Computed values

crystal, case, theory, remark, result
an isolated pair of neutral Al and S atoms, "lowest electronic state found, head-on collision, by centre-of-mass energy", scalar-relativistic CCSD(T), not checked against measurements, closest-approach distance at 1000 eV 0.4036 Å; closest-approach distance at 3000 eV 0.2438 Å
two-atom system of uncharged Fe and Kr in free space, "lowest-lying state found, central collision (b = 0), energy in the centre-of-mass frame", scalar-relativistic ωB97M-V, not checked against measurements, closest-approach distance at 1000 eV 0.573 Å; closest-approach distance at 3000 eV 0.3965 Å
two-atom system of uncharged Mn and Tl in free space, "lowest-lying state found, central collision (b = 0), energy in the centre-of-mass frame", scalar-relativistic Hartree-Fock, not checked against measurements, closest-approach distance at 300 eV 0.893 Å; closest-approach distance at 1000 eV 0.657 Å; closest-approach distance at 3000 eV 0.4754 Å
two-atom system of uncharged As and Ru in free space, "lowest-lying state found, central collision (b = 0), energy in the centre-of-mass frame", scalar-relativistic PBE0, not checked against measurements, closest-approach distance at 1 eV 1.753 Å; closest-approach distance at 3 eV 1.681 Å; closest-approach distance at 10 eV 1.536 Å; closest-approach distance at 30 eV 1.346 Å; closest-approach distance at 100 eV 1.105 Å; closest-approach distance at 300 eV 0.866 Å
two-atom system of uncharged H and Ar in free space, "lowest-lying state found, central collision (b = 0), energy in the centre-of-mass frame", scalar-relativistic CCSD(T), not checked against measurements, closest-approach distance at 1000 eV 0.1261 Å; closest-approach distance at 3000 eV 0.0591 Å
two-atom system of uncharged V and Lu in free space, "lowest-lying state found, central collision (b = 0), energy in the centre-of-mass frame", scalar-relativistic ωB97M-V, not checked against measurements, closest-approach distance at 1 eV 1.947 Å; closest-approach distance at 3 eV 1.751 Å; closest-approach distance at 10 eV 1.518 Å; closest-approach distance at 30 eV 1.298 Å; closest-approach distance at 100 eV 1.045 Å; closest-approach distance at 300 eV 0.831 Å
an isolated pair of neutral Ar and Tc atoms, "lowest electronic state found, head-on collision, by centre-of-mass energy", scalar-relativistic Hartree-Fock, not checked against measurements, closest-approach distance at 1 eV 2.585 Å; closest-approach distance at 3 eV 2.103 Å; closest-approach distance at 10 eV 1.712 Å; closest-approach distance at 30 eV 1.381 Å; closest-approach distance at 100 eV 1.053 Å; closest-approach distance at 300 eV 0.809 Å
two-atom system of uncharged H and W in free space, "lowest-lying state found, central collision (b = 0), energy in the centre-of-mass frame", scalar-relativistic LDA, not checked against measurements, closest-approach distance at 300 eV 0.3685 Å; closest-approach distance at 1000 eV 0.2223 Å; closest-approach distance at 3000 eV 0.1287 Å
two-atom system of uncharged Sr and W in free space, "lowest-lying state found, central collision (b = 0), energy in the centre-of-mass frame", scalar-relativistic Hartree-Fock, "not checked against measurements; lacks spin-orbit coupling, which matters here", closest-approach distance at 1 eV 2.636 Å; closest-approach distance at 3 eV 2.285 Å; closest-approach distance at 10 eV 1.839 Å; closest-approach distance at 30 eV 1.513 Å; closest-approach distance at 100 eV 1.201 Å
an isolated pair of neutral La and Hf atoms, "lowest electronic state found, head-on collision, by centre-of-mass energy", scalar-relativistic r2SCAN, not checked against measurements, closest-approach distance at 300 eV 0.999 Å; closest-approach distance at 1000 eV 0.749 Å; closest-approach distance at 3000 eV 0.554 Å
two-atom system of uncharged N and As in free space, "lowest-lying state found, central collision (b = 0), energy in the centre-of-mass frame", scalar-relativistic Hartree-Fock, not checked against measurements, closest-approach distance at 1 eV 1.411 Å; closest-approach distance at 3 eV 1.333 Å; closest-approach distance at 10 eV 1.197 Å; closest-approach distance at 30 eV 1.033 Å; closest-approach distance at 100 eV 0.809 Å; closest-approach distance at 300 eV 0.582 Å
an isolated pair of neutral Ar and Pb atoms, "lowest electronic state found, head-on collision, by centre-of-mass energy", scalar-relativistic LDA, "not checked against measurements; lacks spin-orbit coupling, which matters here", closest-approach distance at 1 eV 2.276 Å; closest-approach distance at 3 eV 2.051 Å; closest-approach distance at 10 eV 1.757 Å; closest-approach distance at 30 eV 1.468 Å; closest-approach distance at 100 eV 1.148 Å